Calculated properties

a HfS2-supported PtSSe layer (Se-Pt-S bottom to top) in AbC AbC registry (sites lettered from the bottom, anions in capitals, strained to a common lattice) was studied in rev-vdW-DF2 (remark: not checked against measurements; sensitive to the choice of valence shells), where its distance from the top atomic plane of the lower layer to the bottom atomic plane of the upper layer equals 2.960 Å.

Within optB86b-vdW, an antiparallel bilayer of MoGe2N4 in AbBcBbA BaAcAaB stacking (sites lettered from the bottom, anions in capitals) (remark: not checked against measurements) is found to have a distance from the top atomic plane of the lower layer to the bottom atomic plane of the upper layer of 2.776 Å, an interlayer shear mode frequency in the rigid-layer approximation of 21.4 cm-1 and an out-of-plane rigid-layer mode frequency of 30.1 cm-1.

a bilayer of WSiGeN4 (N-Ge-N-W-N-Si-N from the bottom) on WSi2N4 in AbBcBbA BaAcAaB stacking (sites lettered from the bottom, anions in capitals, strained to a common lattice) was studied in LDA (remark: not checked against measurements), where its distance from the top atomic plane of the lower layer to the bottom atomic plane of the upper layer equals 2.801 Å, its electrostatic potential step Δφ across the slab (vacuum above minus below) equals 617.6 mV, its interlayer shear mode frequency in the rigid-layer approximation equals 20.5 cm-1 and its out-of-plane rigid-layer mode frequency equals 26.4 cm-1.

Within optB86b-vdW, a heterobilayer of PtSSe over GaS, AbbA BcA stacked, with the PtSSe layer's S, Pt and Se planes in that order going up (sites lettered from the bottom, anions in capitals, strained to a common lattice) (remark: not checked against measurements; sensitive to the choice of valence shells) is found to have a distance from the top atomic plane of the lower layer to the bottom atomic plane of the upper layer of 2.929 Å.

a pair of Al2Se3 monolayers isostructural with α-In2Se3 and stacked as AbBcA (lower, fourfold side down) and BaCcB (upper, fourfold side up) (sites lettered from the bottom, anions in capitals) was studied in LDA (remark: not checked against measurements), where its distance from the top atomic plane of the lower layer to the bottom atomic plane of the upper layer equals 3.133 Å, its electrostatic potential step Δφ across the slab (vacuum above minus below) equals 29.3 mV, its interlayer shear mode frequency in the rigid-layer approximation equals 13.7 cm-1, its out-of-plane rigid-layer mode frequency equals 25.6 cm-1 and its interlayer electrostatic potential difference (top minus bottom, averaged over each layer's atoms) equals 25.6 mV.